MoV5 in Cmmm / HSE06 / ΔEf: -0.06 eV/atom
eta-Sn₄Au in Ccce, No. 68, uniaxial [001] strain of +1.6% / r2SCAN / distance from Au to its farthest first-shell neighbor: 2.911 Å / average transverse strain: -0.458 %
NaICl₆ in R3̄, No. 148 / PBEsol / bulk modulus K: 12 GPa
LuInSe2 in Cm / r2SCAN+SOC / ΔEf: -1.43 eV/atom
AlIn₂Y₂N₅ in R3̄m, No. 166 / HSE06 / calculated smallest direct gap: 2.614 eV
Ga₅InP₅Sb in P3m1, No. 156, using the InGa₅As₅Sb cell parameters / GFN1-xTB (tight binding) / min. optical phonon freq. at Γ (imag. as negative): 32.03 cm⁻¹
ZnMg3S3Se in R3m, +0.5% biaxial strain in the (11-20) plane / r2SCAN / perpendicular strain ε⊥ along the (112̄0) normal: -0.418 %
Hg₃CdSTe₃ in Amm2, No. 38, ε_biax = +0.8% in the (001) plane / HISS / calculated energy gap: 0.48 eV